DFT results

pristine platinum (111) substrate, O atom (in C5MoO5; bonded to C; O-C 1.14 Å; one of 2 alike) of the adsorbed product of the step Mo(CO)6 → Mo(CO)5* + CO*, coverage 0.94 × 10¹⁴ cm⁻²
functional: PBEsol ΔSCF on r²SCAN+rVV10 geometries
remark: not checked against measurements; the program warned about the relaxation's electronic state; the product may have lower forms
shift in oxygen 1s binding energy, referred to the vacuum level by adding the adsorbate-free surface's work function, from that of oxygen bonded to carbon in molybdenum hexacarbonyl vapor: -1.92 eV

perovskite cell of 4 SrTiO3 units with co-substitution of 1 Sr by La and 1 Ti by Al, (001) film, +3% biaxial misfit strain, most stable of the configurations tested, P1 phase, pseudocubic frame with a ≤ b, mechanically clamped single domain at 0 K
functional: DFT (LDA)
remark: the same calculation in r2SCAN+rVV10 missed its lab check; for one orientation of the dopants; the cell is polar, so this may be a frozen ferroelectric's response; omits the quantum motion that keeps real SrTiO3 non-polar
smallest principal static dielectric constant εs,min: 42.6
intermediate principal component of the diagonalized static dielectric tensor: 86.5
largest eigenvalue of the static dielectric tensor: 120

gaseous Pt(CO)3(PH3)⁺, doublet, cation of: tricarbonyl(phosphine)platinum
functional: ωB97X-D3(BJ)
max Hirshfeld ρ_spin on one CO ligand: 0.15
net spin on coordinated PH₃ by Hirshfeld partitioning: 0.13

amorphous SiOCN containing 11 atomic percent hydrogen (modeled as Si40O40N18C10H14), reaction Si-C + NH3 → Si-NH2 + H-C of one molecule with one Si-C bond, at a single typical bond 1.86 Å long, where the attacked Si has 2 Si–O, 1 Si–N and 1 Si–C bonds and the leaving C has 2 C–H and 2 C–Si bonds, the reacting one at 109°, 110° and 112° to the others
functional: r²SCAN on r²SCAN+rVV10 geometries
remark: not checked against measurements; the glass is a bond-switching model
reactant complex energy with respect to the isolated molecule and the empty glass: -0.34 eV

Si dangling-bond center (•Si≡N3) with its Si replaced by Al near the interface between SiO2 and the underlying Si3N4, 2.0 Å from interface 1 on the amorphous Si3N4 side
functional: DFT-HSE06
remark: one site in one model; the glass itself may hold the carrier; this method missed its lab check
E(-1/-3) − EV, with EV of amorphous Si3N4: 4.22 eV

ionizing collision of an electron with a free NO3 molecule producing NO2 + O⁺ + 2e, parent molecule: the neutral radical of the nitrato ligand
functional: ωB97M-V//ωB97X-D3(BJ)
remark: not checked against measurements; unsure, as CCSD(T) disagrees
thermodynamic threshold energy at 0 K: 15.84 eV

Al3Y (space group P63/mmc), Cl on Al's site
functional: r²SCAN + defect scattering theory
remark: not checked against measurements
orientationally averaged specific residual resistivity (dilute limit): 54.0 μΩ cm per at.%
residual resistivity increase per at.% of defects along [100], dilute limit: 66.6 μΩ cm per at.%
c-axis residual resistivity per atomic percent in the dilute limit: 28.9 μΩ cm per at.%

clean TiN(100), reaction MoOCl4 → MoOCl3* + Cl*, 1.16 nm² supercell, gas pressure 10 Pa
functional: transition-state theory on r²SCAN+rVV10
remark: this method missed its lab check on sticking probabilities; other bonds change too; the adsorbed molecule has a nearly broken bond; the product can fall back, so it assumes a further step that takes 1 s
common logarithm of the net per-site reaction rate in s⁻¹ at 150 °C, competition from other reactions ignored: 3.4
common logarithm of the net per-site reaction rate in s⁻¹ at 250 °C, competition from other reactions ignored: 2.8
common logarithm of the net per-site reaction rate in s⁻¹ at 350 °C, competition from other reactions ignored: 2.3
common logarithm of the net per-site reaction rate in s⁻¹ at 450 °C, competition from other reactions ignored: 2.0